We ran AM05 on KNbO3 (Pm-3m) (remark: doubtful: it includes the strain energy of another functional's geometry) and found that its energy relative to the R3m structure is 8.74 meV/atom. We ran GGA-PBE on YRe2SiC (Cmcm) and found that its volume is 15.7 Å³ per atom. When ZrCrN2 (P-6m2) (on the lattice of ZrMoN2) is calculated with GGA-PBE (remark: doubtful), the density of states within about 0.2 eV of the Fermi level is 0.480 states/eV per atom and the mean Fermi velocity is 1.574 10⁵ m/s. We ran GGA-PBEsol on Co₁₂Hf₂P₇ (P-6) (ferromagnetic order) and found that its formation energy is -0.89 eV per atom. When Bi2TeSe (P3m1) (+1.5% biaxial strain in the (0001) plane) is calculated with MACE-MPA-0+D3(BJ) (machine-learned potential), the volume is 32.0 Å³ per atom. When As₂LaRh₂ (P4/nmm) (+0.75% equibiaxial strain in (001)) is calculated with r²SCAN, the strain normal to the (001) plane is -0.849 %. We ran GGA-PBEsol on PtRu₃ (P-6m2) (-1% equibiaxial strain in (0001)) and found that its computed band gap is 0.00 eV. We ran SevenNet-l3i5 (machine-learned potential) on Cu₂PtRh (R3m) and found that its formation energy is -0.02 eV per atom. We ran GGA-PBEsol on GaN₅Sb₄ (R3m) and found that its density is 5.710 g/cm³, its mean distance to the nearest neighbour is 2.092 Å, its lattice constant a is 3.233 Å, its lattice constant c is 60.40 Å and its mean distance from the Sb site to its 4 nearest neighbours is 2.417 Å. When α-AlH₃ (-2.4% equibiaxial strain in (0001)) is calculated with GGA-PBE (remark: doubtful), the hole mass (harmonic mean over directions) is 1.506 m_e. As measured, O3PbTi (tetragonal, P4mm) has a formation enthalpy of -1145.2 kJ/mol (298 K). When cubic O₃PbTi (starting from the Pm-3m structure) is calculated with MS2 (remark: doubtful: it includes the strain energy of another functional's geometry), the formation energy is -2.45 eV per atom. We ran r²SCAN on O₃Ru₂ (C2/c) and found that its density of states at the Fermi level is 0.186 states/eV per atom.